DFT results

## Ta<sub>3</sub>Nb<sub>3</sub>W<sub>4</sub>Mo<sub>4</sub> in Cmmm
PET-OMat-S (machine-learned potential) results
E<sub>form</sub>: -0.06 eV per atom

## CoNi<sub>2</sub> in Cmcm
MACE-MPA-0 (machine-learned potential) results
E<sub>form</sub>: 0.00 eV per atom

## Zr<sub>8</sub>SiC<sub>3</sub> in R-3m
r2SCAN results
E<sub>form</sub>: -0.61 eV per atom

## Al<sub>3</sub>B<sub>4</sub>N<sub>4</sub>P<sub>3</sub> in R3m
rev-vdW-DF2 results
E<sub>form</sub>: -0.56 eV per atom

## CdInSbS in R3m
PBEsol results
E<sub>form</sub>: -0.28 eV per atom

## Re<sub>2</sub>GaC in P6<sub>3</sub>/mmc
LDA results
remark: doubtful: it includes the strain energy of another functional's geometry
E<sub>form</sub>: 0.29 eV per atom

## Sc<sub>3</sub>ZrRu<sub>4</sub> in C2/m
MACE-MPA-0 (machine-learned potential) results
E<sub>form</sub>: -0.60 eV per atom

## RhIn3 in Pnma
optB88-vdW results
remark: doubtful: it includes the strain energy of another functional's geometry
E<sub>form</sub>: -0.20 eV per atom

## Li<sub>2</sub>PbI<sub>4</sub> in Imma
LDA results
remark: doubtful: it includes the strain energy of another functional's geometry
E<sub>form</sub>: -1.20 eV per atom

## TlAgMnSnI<sub>6</sub> in R3
optPBE-vdW results
E<sub>form</sub>: -0.70 eV per atom

## GeBi<sub>2</sub>S<sub>4</sub> in I-4m2
LDA results
E<sub>form</sub>: -0.34 eV per atom

## cubic perovskite barium metasilicate in Pm-3m
GAM results
E<sub>form</sub>: -2.06 eV per atom
observed: BaSiO3 (P212121): formation enthalpy -1623.6 kJ/mol, or -3.3655 eV/atom (298 K)

## ScPt<sub>5</sub>In<sub>2</sub> in I4/mmm
PET-OMAD-S (machine-learned potential) results
E<sub>form</sub>: -0.69 eV per atom

## TaW<sub>3</sub>Se<sub>8</sub> in P-6m2
HSE06 results
remark: doubtful: it includes the strain energy of another functional's geometry
E<sub>form</sub>: -0.69 eV per atom

## MgMn<sub>2</sub>Hg<sub>2</sub>Te<sub>5</sub> in Cm
PBEsol results
E<sub>form</sub>: -0.18 eV per atom

## Co<sub>4</sub>AgIr in P4/mmm
WC results
remark: doubtful: it includes the strain energy of another functional's geometry
E<sub>form</sub>: 0.20 eV per atom